Al₇N₈Sc [#8], Mo-for-Sc substitution, atomically ordered alloy | r2SCAN (remark: this charge state isn't settled) | closest molybdenum–nitrogen distance, charge state 0 2.01 Å | Δr(Mo) from the lattice site, q = 0 0.16 Å
orthorhombic N₅Ta₃, Mo-for-Ta substitution, Wyckoff position 8f, coordinated by 6 N at 2.09 Å on average | HSE06 | closest molybdenum–nitrogen distance, charge state +1 1.78 Å | Δr(Mo) from the lattice site, q = +1 0.13 Å | closest molybdenum–nitrogen distance, charge state 0 1.78 Å | Δr(Mo) from the lattice site, q = 0 0.11 Å | closest molybdenum–nitrogen distance, charge state -1 2.00 Å | Δr(Mo) from the lattice site, q = -1 0.07 Å
BN [F-43m], Mo on B's site | HSE06 | closest molybdenum–nitrogen distance, charge state +2 1.82 Å | Δr(Mo) from the lattice site, q = +2 0.04 Å | closest molybdenum–nitrogen distance, charge state +1 1.85 Å | Δr(Mo) from the lattice site, q = +1 0.03 Å | closest molybdenum–nitrogen distance, charge state 0 1.84 Å | Δr(Mo) from the lattice site, q = 0 0.13 Å
Al₃N₄Y [#8], Mo-for-Y substitution, atomically ordered alloy | DD-RSH-CAM | closest molybdenum–nitrogen distance, charge state +3 1.82 Å | Δr(Mo) from the lattice site, q = +3 0.04 Å | closest molybdenum–nitrogen distance, charge state +2 1.86 Å | Δr(Mo) from the lattice site, q = +2 0.02 Å | closest molybdenum–nitrogen distance, charge state +1 1.96 Å | Δr(Mo) from the lattice site, q = +1 0.10 Å